Calculated properties

When a Si atom (in SiH2; bonded to 2 H, and to 2 N of the surface) of the adsorbed product of the step N-H* + N-SiH3* → (N)2SiH2* + H2 (earlier: SiH3(NiPr2) binds at N-H and loses NiPr2 as HNiPr2) on β-Si3N4(0001) with 6.0 NH2 and 6.0 NH per nm² (coverage 0.67 per nm²) is calculated with r2SCAN ΔSCF on r2SCAN+rVV10 geometries (remark: not checked against measurements; the product may have lower forms), the Si 2p3/2 core-level shift with respect to gaseous SiH₃(NiPr₂) (its Si bound to 3 H and N) is -1.72 eV, the initial-state part of the Si 2p3/2 shift (relative to Si bonded to 3 H and N in gaseous SiH3(NiPr2)) is -0.46 eV and the final-state (screening) part of the Si 2p3/2 shift (relative to Si bonded to 3 H and N in gaseous SiH3(NiPr2)) is -1.26 eV.